Relaxed structures from a DFT study of the etch step (*Si)3Si(OH) + HF(g) + H2O(g) → (*Si)2SiF(OH) + *SiH + H2O(g) (HF breaking the Si-Si back bond, with H2O as the proton's relay) on Si(111), with one OH on each top Si atom

They can include metastable forms, forms that only their symmetry keeps from distorting, and reference structures, such as a clean host or a free molecule. Many lattices were held, and may come from another functional. Learned potentials proposed many of the starting structures, and made any amorphous part.

A slab (1 F, 19 H, 9 O and 54 Si atoms), relaxed in r2SCAN+rVV10 with the first 27 atoms held:
83
Lattice="11.531 0 0 -5.7655 9.9861 0 0 0 25" pbc="T T F"
H 1.922 1.11 6
H 5.765 1.11 6
H 9.609 1.11 6
H 0 4.439 6
H 3.843 4.439 6
H 7.687 4.439 6
H -1.922 7.767 6
H 1.922 7.767 6
H 5.765 7.767 6
Si 1.922 1.11 7.495
Si 5.765 1.11 7.495
Si 9.609 1.11 7.495
Si 0 4.438 7.495
Si 3.844 4.438 7.495
Si 7.687 4.438 7.495
Si -1.922 7.767 7.495
Si 1.922 7.767 7.495
Si 5.766 7.767 7.495
Si 0 0 8.28
Si 3.844 0 8.28
Si 7.687 0 8.28
Si -1.922 3.329 8.28
Si 1.922 3.329 8.28
Si 5.766 3.329 8.28
Si -3.844 6.657 8.28
Si 0 6.657 8.28
Si 3.844 6.657 8.28
Si 3.834 0.04 10.634
Si 1.929 3.337 10.627
Si 9.611 3.323 10.629
Si 3.849 6.642 10.632
Si -0.054 6.681 10.577
Si -5.761 9.98 10.625
Si 1.945 9.983 10.622
Si 5.781 3.322 10.653
Si 7.657 6.645 10.652
Si 1.859 5.587 11.296
Si -0.001 8.889 11.337
Si 0.01 2.218 11.391
Si 7.705 2.202 11.442
Si -1.93 5.545 11.406
Si -3.834 8.877 11.407
Si 3.859 8.856 11.415
Si 3.854 2.256 11.486
Si 5.746 5.518 11.513
Si 1.895 5.563 13.604
Si 0.04 2.171 13.731
H 3.202 4.853 13.685
Si 0.071 8.786 13.651
Si 7.73 2.169 13.808
Si -1.796 5.534 13.754
Si -3.791 8.846 13.753
Si 3.89 8.827 13.769
Si 3.918 2.138 13.865
Si 5.861 5.508 13.915
Si 5.829 0.94 14.527
Si 9.665 1.058 14.547
Si 0.108 4.374 14.513
Si 7.852 4.42 14.528
Si 1.961 7.707 14.505
Si -1.846 7.756 14.517
Si 1.942 1.068 14.562
Si 5.825 7.771 14.591
Si 4.489 4.025 15.168
F 3.272 4.657 16.026
O 5.79 0.628 16.171
O 1.816 1.003 16.226
O 9.633 1.079 16.212
O 0.156 4.317 16.179
O 7.856 4.483 16.219
O 1.802 7.595 16.158
O -1.815 7.791 16.182
O 5.762 7.974 16.243
O 5.42 3.388 16.387
H -1.453 8.609 16.55
H 10.309 0.535 16.636
H 6.287 3.808 16.57
H 8.681 4.225 16.65
H 0.585 5.073 16.599
H 1.591 8.426 16.602
H 5.667 1.458 16.665
H 1.648 1.852 16.652
H 6.602 7.889 16.71

A slab (1 F, 19 H, 9 O and 54 Si atoms), relaxed in r2SCAN+rVV10 with the first 27 atoms held:
83
Lattice="11.531 0 0 -5.7655 9.9861 0 0 0 25" pbc="T T F"
H 1.922 1.11 6
H 5.765 1.11 6
H 9.609 1.11 6
H 0 4.439 6
H 3.843 4.439 6
H 7.687 4.439 6
H -1.922 7.767 6
H 1.922 7.767 6
H 5.765 7.767 6
Si 1.922 1.11 7.495
Si 5.765 1.11 7.495
Si 9.609 1.11 7.495
Si 0 4.438 7.495
Si 3.844 4.438 7.495
Si 7.687 4.438 7.495
Si -1.922 7.767 7.495
Si 1.922 7.767 7.495
Si 5.766 7.767 7.495
Si 0 0 8.28
Si 3.844 0 8.28
Si 7.687 0 8.28
Si -1.922 3.329 8.28
Si 1.922 3.329 8.28
Si 5.766 3.329 8.28
Si -3.844 6.657 8.28
Si 0 6.657 8.28
Si 3.844 6.657 8.28
Si 3.852 0.04 10.646
Si 7.702 0.003 10.634
Si 1.927 3.328 10.628
Si 9.612 3.314 10.622
Si 7.655 6.644 10.638
Si -0.051 6.695 10.58
Si 3.831 6.652 10.629
Si -5.757 9.972 10.621
Si 5.767 3.325 10.652
Si 1.848 5.578 11.294
Si 0.009 2.204 11.389
Si 7.696 2.218 11.441
Si -1.928 5.54 11.363
Si -3.822 8.872 11.387
Si 0.008 8.889 11.408
Si 3.856 8.866 11.418
Si 3.848 2.255 11.512
Si 5.733 5.53 11.479
Si 1.883 5.557 13.601
Si 0.054 2.163 13.731
H 3.172 4.807 13.67
Si -1.789 5.52 13.691
Si -3.758 8.833 13.723
Si 7.735 2.192 13.806
Si 0.096 8.793 13.755
Si 3.916 8.835 13.772
Si 3.917 2.156 13.91
Si 5.864 5.525 13.859
Si 9.673 1.073 14.544
Si 0.091 4.369 14.503
Si 7.853 4.45 14.498
Si -1.841 7.709 14.516
Si 2.016 7.688 14.535
Si 1.945 1.033 14.563
Si 5.847 0.98 14.574
Si 5.864 7.764 14.57
Si 4.49 4.096 15.155
F 3.308 4.812 16.012
O 1.779 0.832 16.215
O 5.864 0.795 16.227
O 9.782 1.141 16.209
O 0.162 4.391 16.167
O 7.934 4.526 16.195
O -1.918 7.54 16.173
O 1.966 7.643 16.192
O 5.932 7.771 16.232
O 5.431 3.512 16.393
H 8.148 5.411 16.527
H 6.291 3.952 16.561
H -0.658 4.152 16.615
H 2.271 6.817 16.585
H 6.235 8.605 16.615
H 9.065 0.71 16.69
H 1.455 1.599 16.702
H 5.696 1.654 16.656
H -1.542 8.26 16.694

A slab (1 F, 19 H, 9 O and 54 Si atoms), relaxed in r2SCAN+rVV10 with the first 27 atoms held:
83
Lattice="11.531 0 0 -5.7655 9.9861 0 0 0 25" pbc="T T F"
H 1.922 1.11 6
H 5.765 1.11 6
H 9.609 1.11 6
H 0 4.439 6
H 3.843 4.439 6
H 7.687 4.439 6
H -1.922 7.767 6
H 1.922 7.767 6
H 5.765 7.767 6
Si 1.922 1.11 7.495
Si 5.765 1.11 7.495
Si 9.609 1.11 7.495
Si 0 4.438 7.495
Si 3.844 4.438 7.495
Si 7.687 4.438 7.495
Si -1.922 7.767 7.495
Si 1.922 7.767 7.495
Si 5.766 7.767 7.495
Si 0 0 8.28
Si 3.844 0 8.28
Si 7.687 0 8.28
Si -1.922 3.329 8.28
Si 1.922 3.329 8.28
Si 5.766 3.329 8.28
Si -3.844 6.657 8.28
Si 0 6.657 8.28
Si 3.844 6.657 8.28
Si 3.833 0.041 10.633
Si -1.92 3.324 10.631
Si 1.926 3.338 10.627
Si 3.848 6.641 10.632
Si -0.056 6.682 10.577
Si -5.761 9.982 10.625
Si 1.944 9.985 10.62
Si 5.78 3.324 10.652
Si 7.655 6.645 10.652
Si 1.857 5.589 11.297
Si -0.001 8.891 11.335
Si 0.009 2.217 11.399
Si 7.704 2.204 11.443
Si -1.931 5.547 11.407
Si -3.835 8.877 11.405
Si 3.857 8.857 11.409
Si 3.852 2.257 11.48
Si 5.745 5.519 11.516
Si 1.894 5.564 13.604
Si 0.07 8.786 13.648
Si 0.04 2.172 13.745
H 3.203 4.855 13.684
Si 7.728 2.17 13.809
Si -1.798 5.536 13.757
Si -3.792 8.846 13.751
Si 3.888 8.828 13.761
Si 3.916 2.139 13.858
Si 5.859 5.509 13.921
Si 5.826 0.94 14.524
Si 9.661 1.054 14.548
Si 0.106 4.379 14.518
Si 7.849 4.419 14.531
Si 1.962 7.709 14.502
Si -1.847 7.759 14.518
Si 1.946 1.064 14.564
Si 5.82 7.777 14.589
Si 4.481 4.023 15.166
F 3.259 4.651 16.022
O 5.778 0.626 16.168
O 1.847 0.986 16.228
O 9.618 1.061 16.215
O 0.15 4.329 16.184
O 7.854 4.477 16.222
O 1.81 7.604 16.156
O -1.812 7.806 16.182
O 5.744 7.996 16.24
O 5.406 3.384 16.388
H -1.455 8.632 16.54
H 10.253 0.466 16.635
H 6.274 3.801 16.573
H 0.588 5.083 16.601
H 1.581 8.433 16.596
H 5.646 1.456 16.661
H 1.672 1.828 16.667
H 8.668 4.186 16.651
H 6.582 7.926 16.712

A slab (1 F, 19 H, 9 O and 54 Si atoms), relaxed in r2SCAN+rVV10 with the first 27 atoms held:
83
Lattice="11.531 0 0 -5.7655 9.9861 0 0 0 25" pbc="T T F"
H 1.922 1.11 6
H 5.765 1.11 6
H 9.609 1.11 6
H 0 4.439 6
H 3.843 4.439 6
H 7.687 4.439 6
H -1.922 7.767 6
H 1.922 7.767 6
H 5.765 7.767 6
Si 1.922 1.11 7.495
Si 5.765 1.11 7.495
Si 9.609 1.11 7.495
Si 0 4.438 7.495
Si 3.844 4.438 7.495
Si 7.687 4.438 7.495
Si -1.922 7.767 7.495
Si 1.922 7.767 7.495
Si 5.766 7.767 7.495
Si 0 0 8.28
Si 3.844 0 8.28
Si 7.687 0 8.28
Si -1.922 3.329 8.28
Si 1.922 3.329 8.28
Si 5.766 3.329 8.28
Si -3.844 6.657 8.28
Si 0 6.657 8.28
Si 3.844 6.657 8.28
Si -0.008 0.016 10.617
Si 7.692 0.005 10.625
Si -1.923 3.344 10.629
Si 1.933 3.332 10.629
Si 5.767 3.327 10.629
Si 0.027 6.632 10.645
Si 7.652 6.637 10.649
Si 3.848 6.655 10.649
Si -1.925 9.919 10.578
Si 3.851 2.14 11.277
Si 0.003 2.236 11.4
Si 7.693 2.224 11.415
Si -1.927 5.566 11.416
Si -3.862 8.877 11.381
Si 0.006 8.865 11.382
Si 3.849 8.884 11.407
Si 1.956 5.537 11.503
Si 5.734 5.526 11.512
Si 3.856 2.185 13.576
Si -0.004 2.304 13.746
H 3.851 3.675 13.657
Si -3.822 9.001 13.714
Si -0.047 8.983 13.718
Si 7.712 2.276 13.771
Si -1.923 5.64 13.766
Si 3.858 8.925 13.753
Si 1.9 5.65 13.899
Si 5.796 5.631 13.909
Si 1.94 1.227 14.496
Si 5.766 1.206 14.502
Si 9.631 1.155 14.536
Si -1.944 7.874 14.538
Si 1.86 7.919 14.505
Si 5.843 7.9 14.546
Si -0.037 4.506 14.589
Si 7.744 4.482 14.589
Si 3.84 5.161 15.173
F 3.807 3.765 16.009
O 9.572 1.145 16.204
O 2.043 1.188 16.161
O 5.797 1.204 16.171
O -0.054 4.441 16.249
O 7.973 4.439 16.244
O 1.835 7.929 16.193
O -1.929 7.977 16.197
O 6 8.023 16.2
O 3.902 6.243 16.429
H 10.333 0.737 16.635
H 4.968 0.948 16.595
H 2.137 2.058 16.57
H -0.931 4.383 16.649
H 3.12 6.816 16.585
H 5.367 7.423 16.637
H -2.797 7.927 16.618
H 1.644 8.779 16.608
H 7.495 3.747 16.716

A slab (1 F, 19 H, 9 O and 54 Si atoms), relaxed in r2SCAN+rVV10 with the first 27 atoms held:
83
Lattice="11.531 0 0 -5.7655 9.9861 0 0 0 25" pbc="T T F"
H 1.922 1.11 6
H 5.765 1.11 6
H 9.609 1.11 6
H 0 4.439 6
H 3.844 4.439 6
H 7.687 4.439 6
H -1.922 7.768 6
H 1.922 7.768 6
H 5.765 7.768 6
Si 1.922 1.11 7.495
Si 5.766 1.11 7.495
Si 9.609 1.11 7.495
Si 0 4.438 7.495
Si 3.844 4.438 7.495
Si 7.687 4.438 7.495
Si -1.922 7.767 7.495
Si 1.922 7.767 7.495
Si 5.766 7.767 7.495
Si 0 0 8.28
Si 3.844 0 8.28
Si 7.687 0 8.28
Si -1.922 3.329 8.28
Si 1.922 3.329 8.28
Si 5.766 3.329 8.28
Si -3.844 6.658 8.28
Si 0 6.658 8.28
Si 3.844 6.658 8.28
Si 3.836 0.039 10.637
Si 1.93 3.338 10.628
Si 5.771 3.325 10.649
Si 9.613 3.317 10.626
Si 7.654 6.643 10.647
Si -0.054 6.687 10.577
Si 3.842 6.656 10.633
Si -5.761 9.978 10.627
Si 1.938 9.985 10.628
Si 1.857 5.59 11.296
Si 0.014 2.213 11.395
Si 7.697 2.211 11.435
Si -1.929 5.54 11.385
Si -3.832 8.872 11.404
Si -0.004 8.89 11.362
Si 3.855 8.868 11.435
Si 3.85 2.253 11.492
Si 5.737 5.524 11.497
Si 1.903 5.563 13.603
Si 0.054 2.157 13.74
H 3.213 4.854 13.678
Si -1.783 5.503 13.723
Si -3.786 8.822 13.749
Si 0.067 8.778 13.686
Si 7.729 2.164 13.797
Si 3.903 8.823 13.799
Si 3.919 2.134 13.876
Si 5.865 5.495 13.888
Si 5.835 0.942 14.54
Si 0.124 4.361 14.511
Si 7.859 4.409 14.51
Si -1.853 7.706 14.509
Si 1.968 7.7 14.523
Si 1.953 1.035 14.563
Si 9.668 1.06 14.553
Si 5.841 7.734 14.597
Si 4.488 4.035 15.163
F 3.276 4.675 16.021
O 5.828 0.676 16.188
O 1.838 0.897 16.225
O 9.693 0.991 16.219
O 0.178 4.288 16.175
O 7.938 4.389 16.206
O -1.857 7.582 16.173
O 1.815 7.568 16.173
O 5.892 7.72 16.257
O 5.43 3.418 16.384
H 6.29 3.853 16.564
H 0.593 5.048 16.603
H 8.275 5.207 16.596
H 1.614 8.394 16.631
H 5.695 1.518 16.66
H 1.608 1.71 16.69
H 9.637 1.84 16.673
H -1.742 8.413 16.651
H 5.976 8.583 16.679

A slab (1 F, 19 H, 9 O and 54 Si atoms), relaxed in r2SCAN+rVV10 with the first 27 atoms held:
83
Lattice="11.531 0 0 -5.7655 9.9861 0 0 0 25" pbc="T T F"
H 1.922 1.11 6
H 5.765 1.11 6
H 9.609 1.11 6
H 0 4.439 6
H 3.843 4.439 6
H 7.687 4.439 6
H -1.922 7.767 6
H 1.922 7.767 6
H 5.765 7.767 6
Si 1.922 1.11 7.495
Si 5.765 1.11 7.495
Si 9.609 1.11 7.495
Si 0 4.438 7.495
Si 3.844 4.438 7.495
Si 7.687 4.438 7.495
Si -1.922 7.767 7.495
Si 1.922 7.767 7.495
Si 5.766 7.767 7.495
Si 0 0 8.28
Si 3.844 0 8.28
Si 7.687 0 8.28
Si -1.922 3.329 8.28
Si 1.922 3.329 8.28
Si 5.766 3.329 8.28
Si -3.844 6.657 8.28
Si 0 6.657 8.28
Si 3.844 6.657 8.28
Si 3.839 0.039 10.635
Si 1.929 3.337 10.628
Si 5.769 3.327 10.65
Si 9.614 3.317 10.625
Si 7.655 6.639 10.644
Si -0.052 6.688 10.577
Si 3.844 6.657 10.634
Si -5.761 9.978 10.627
Si 1.94 9.984 10.628
Si 1.859 5.59 11.294
Si 0.015 2.214 11.398
Si 7.696 2.212 11.429
Si -1.927 5.539 11.383
Si -3.83 8.87 11.391
Si -0.002 8.89 11.363
Si 3.856 8.869 11.439
Si 3.848 2.252 11.495
Si 5.738 5.525 11.501
Si 1.903 5.562 13.599
Si 0.052 2.159 13.744
H 3.211 4.848 13.674
Si -1.783 5.503 13.72
Si -3.778 8.819 13.729
Si 0.071 8.777 13.688
Si 7.726 2.163 13.786
Si 3.908 8.826 13.805
Si 3.916 2.133 13.883
Si 5.869 5.499 13.895
Si 5.835 0.943 14.539
Si 0.124 4.365 14.512
Si 7.861 4.404 14.505
Si -1.851 7.706 14.506
Si 1.975 7.697 14.522
Si 1.948 1.024 14.558
Si 9.662 1.065 14.552
Si 5.854 7.743 14.597
Si 4.49 4.039 15.165
F 3.276 4.68 16.019
O 5.832 0.688 16.188
O 1.818 0.847 16.217
O 9.673 1.015 16.22
O 0.182 4.309 16.176
O 7.949 4.37 16.201
O -1.865 7.591 16.17
O 1.82 7.553 16.172
O 5.93 7.759 16.255
O 5.428 3.426 16.392
H 6.297 3.848 16.561
H 0.635 5.055 16.59
H 8.294 5.183 16.594
H -1.727 8.421 16.643
H 1.653 8.38 16.641
H 6.144 8.617 16.644
H 5.697 1.532 16.655
H 1.557 1.641 16.7
H 9.538 1.863 16.659
